{"compound": "Mo2CrPtN", "space_group": "P4/mmm", "system": "neutral Mo vacancy, 30-atom cell", "method": "r²SCAN+rVV10", "remark": "doubtful", "N(E) within ~0.4 eV of EF [states/eV per atom]": 0.715, "near-EF spin polarization [%]": -5.97, "total spin moment ms of the cell [μ_B]": 6.826, "maximum spin magnetic moment on a single atom [μ_B]": 2.260}
{"compound": "ZrNbCGe", "space_group": "P-3m1, #164", "system": "neutral antisite Ge on the Nb sublattice, simulation box of 32 atoms", "method": "DFT-r2SCAN", "N(E) within ~0.4 eV of EF [states/eV per atom]": 0.380}
{"compound": "W2RhCo", "space_group": "I4/mmm, #139", "method": "DFT (LDA)", "N(E) within ~0.4 eV of EF [states/eV per atom]": 0.635}
{"compound": "Pd3Pt9Al4", "space_group": "Amm2, #38", "method": "DFT-PBEsol", "N(E) within ~0.4 eV of EF [states/eV per atom]": 0.572, "mixing energy relative to Pt3Al and Pd3Al in the P4/mbm structure [meV per atom]": -6.241}